Computed values

PBEsol predicts that ZrTeO₄ (Cmmm, no. 65) has a calculated band gap of 1.16 eV.

PBEsol predicts that La₂ScAlO₆ (P4/mmm, no. 123) has a calculated band gap of 2.82 eV.